{"compound": "trigonal gold indium antimonide Au2In2Sb", "space_group": "P-3m1", "system": "-4.5% [11-20] uniaxial strain, lateral dimensions fixed", "method": "PET-OMAD-S (machine-learned potential)", "remark": "without LO-TO splitting", "top zone-centre optical mode [cm-1]": 156}
{"compound": "layered perovskite F4MgRb2", "system": "+1% [100] uniaxial strain", "method": "AM05", "calculated electronic band gap [eV]": 6.4}
{"compound": "tetragonal niobium tungsten ruthenium silicide NbWRu6Si4", "space_group": "I4/mmm", "method": "mBEEF", "density of states within about 0.4 eV of the Fermi energy [states/eV per atom]": 0.442}
{"compound": "tetragonal Ag2GeHgTe4", "space_group": "I-4", "system": "ε_biax = -0.75% in the (001) plane", "method": "SG4", "frequency of the lowest Γ-point optical mode (negative values denote imaginary frequencies) [cm-1]": 19.24}